First-principles data

Task: estimate the r²SCAN+rVV10 result for triclinic AgBi₂F₁₂ [P-1, no. 2].
Answer: in-plane electron mass 21 m_e, DOS effective mass m_d* of the conduction band 14 m_e, effective density of states in the conduction band at 300 K 1.4e+21 per cm³, ΔE to next CB (same spin) 0.79 eV, effective mass of holes 13 m_e and in-plane m_h* 9.1 m_e

Task: estimate the r²SCAN+rVV10 result for triclinic C₁₄H₁₀CuN₂O₈ [P-1, no. 2].
Answer: net magnetic moment μ 0.03 μ_B/atom

Q: What does r²SCAN give for tetragonal InNb₅Ta₄ [P4/mmm, no. 123]?
A: The elastic stiffness C11 is 254 GPa, the elastic stiffness C12 is 136 GPa, the elastic stiffness C13 is 142 GPa, the elastic stiffness C33 is 221 GPa, the elastic stiffness C44 is 41.2 GPa and the elastic stiffness C66 is 64.5 GPa.

Task: estimate the r²SCAN result for monoclinic In₅Mn₂Zr₄ [P2/m, no. 10].
Answer: 4d orbital population per Zr atom (occupied states) 3.2, Zr 4d-band center vs. E_F (occupied states) -1.89 eV, 3d orbital population per Mn atom (occupied states) 5.6, Mn 3d-band center vs. E_F (occupied states) -2.65 eV, 5s orbital population per In atom (occupied states) 1.1 and In 5s-band center vs. E_F (occupied states) -5.92 eV

Q: What does r²SCAN+U+rVV10 give for triclinic Cl₈Cu₂TcTl [P-1, no. 2]?
A: The Tc 4d-band center vs. VBM (occupied states) is -3.36 eV, the 3p orbital population per Cl atom (occupied states) is 5.4 and the Cl 3p-band center vs. VBM (occupied states) is -2.99 eV.

Q: What does r²SCAN+SOC give for tetragonal GaMg₂NaS₄ [I-42m, no. 121]?
A: The valence-band spin-orbit splitting Δ_SO is 0.077 eV, the spin-orbit-induced spin splitting in the valence band is 0.00 meV and the spin splitting of the conduction band is 0.00 meV.

Task: estimate the r²SCAN result for monoclinic Co₂Fe [C2/m, no. 12].
Answer: net magnetic moment μ 2.20 μ_B/atom

Q: What does r²SCAN give for monoclinic La₄NZn₂ [C2/m, no. 12]?
A: The unscreened free-electron (Drude) plasma energy is 2.90 eV, the smallest principal Drude plasma energy ħω_p is 2.45 eV, the position of the lowest plasmon resonance is 11.52 eV, the −ε′/ε″ (633 nm) is 0.59, the fraction of incident sunlight absorbed by an opaque specimen is 39 % and the fraction of daylight transmitted by a 10-nm-thick film is 34 %.

Q: What does r²SCAN give for orthorhombic B₂CaO₅Sr [Pbca, no. 61]?
A: The bandgap (r2SCAN, SOC not included) is 5.45 eV.

Q: What does r²SCAN+rVV10 give for tetragonal NbSeTi [P4/nmm, no. 129] (remark: metallic, and in good metals electrons carry most of the heat)?
A: The B/G is 1.55, the longitudinal sound velocity is 4.48 km s⁻¹, the shear-wave speed c_s is 2.64 km s⁻¹, the mean sound velocity v_m is 2.93 km s⁻¹, the T_D is 329 K and the minimum phonon thermal conductivity is 0.78 W/(m K).

Task: estimate the r²SCAN result for tetragonal HfNb₂Re₃ [P4/mmm, no. 123].
Answer: ρλ product along the least favorable axis 10.6 ×10⁻¹⁶ Ω m²

Task: estimate the r²SCAN+SOC result for monoclinic B₂EuH₆ [C2/m, no. 12].
Answer: μ₀M_spin 1.06 T